| Formula | Symmetry | Theory | Result | measured |
|---|---|---|---|---|
| Y5Hg3 | P6_3/mcm, No. 193 | r2SCAN+rVV10 | mass density 7.97 g/cc; formation energy ΔEcp relative to the most competing phases 69 meV per atom; atomisation energy per atom 3.44 eV per atom; DOS at EF 1.08 per eV per atom | - |
| Cu3InO6 | R-3, No. 148 | DFT (r2SCAN) | mass density 6.01 g/cc; formation energy ΔEcp relative to the most competing phases 238 meV per atom; atomisation energy per atom 3.81 eV per atom; DOS at EF 0.19 per eV per atom | - |
| Sr16CuCr7Sb8O48 | I4/m, No. 87 | r2SCAN+U | mass density 6.06 g/cc; formation energy ΔEcp relative to the most competing phases 8 meV per atom | - |
| MgZr3Co8 | R3m, No. 160 | DFT (r2SCAN) | mass density 7.77 g/cc; formation energy ΔEcp relative to the most competing phases 17 meV per atom; atomisation energy per atom 4.90 eV per atom; DOS at EF 1.00 per eV per atom | - |
| LaZrRh | I4/mmm | r2SCAN+rVV10 | mass density 7.60 g/cc; formation energy ΔEcp relative to the most competing phases 105 meV per atom; atomisation energy per atom 5.85 eV per atom; DOS at EF 0.82 per eV per atom | - |
| Mg4Te3Se | Pmm2, No. 25 | r2SCAN+rVV10 | mass density 3.70 g/cc; formation energy ΔEcp relative to the most competing phases 18 meV per atom; atomisation energy per atom 3.31 eV per atom | - |
| BaMn2P2 | I4/mmm | DFT (r2SCAN) | mass density 4.82 g/cc; formation energy ΔEcp relative to the most competing phases -225 meV per atom; atomisation energy per atom 4.10 eV per atom | - |
| In4Sb3P | Pmm2, No. 25 | r2SCAN+rVV10 | mass density 5.51 g/cc; formation energy ΔEcp relative to the most competing phases 27 meV per atom; atomisation energy per atom 3.01 eV per atom | - |
| Ni5Rh6 | P-1, No. 2 | DFT (r2SCAN) | mass density 10.97 g/cc; formation energy ΔEcp relative to the most competing phases 34 meV per atom; atomisation energy per atom 5.05 eV per atom; DOS at EF 1.21 per eV per atom | - |
| Sr2ScIrO6 | C2/m, No. 12 | DFT (r2SCAN) | mass density 6.64 g/cc; formation energy ΔEcp relative to the most competing phases -54 meV per atom; atomisation energy per atom 5.82 eV per atom; DOS at EF 0.29 per eV per atom | - |
| perovskite gadolinium scandium oxide | - | r2SCAN+rVV10 | mass density 6.70 g/cc; formation energy ΔEcp relative to the most competing phases -20 meV per atom; atomisation energy per atom 7.27 eV per atom | density = 6.638 g/cm³ (perovskite, from unit-cell volume) |
| Bi3GeS6 | Cmc2_1, No. 36 | r2SCAN+rVV10 | mass density 5.92 g/cc; formation energy ΔEcp relative to the most competing phases 100 meV per atom; atomisation energy per atom 3.35 eV per atom; DOS at EF 0.42 per eV per atom | - |